* Ra2La2Cu2Ti2O11 [P4/mmm]: r2SCAN formation energy -2.9 eV/atom
* CsLu2Cu3Se5 [Cmcm]: HSE06 calculated VBM–CBM gap 2.2 eV
* InVO2 [C2/m]: r²SCAN+U calculated VBM–CBM gap 0.0 eV
* BaZn(TeO3)Cl2 [Pnma]: r²SCAN shifted to the HSE06 gap direct absorption onset at α = 1 μm⁻¹ 5.29 eV, calculated offset of the absorption onset above the band gap 0.12 eV, direct absorption onset at α = 10 μm⁻¹ 5.47 eV, α at 589 nm (direct transitions only) 0.00 per μm, maximum theoretical PV efficiency for a 0.5-micrometer-thick absorber (direct absorption only) 0.0 %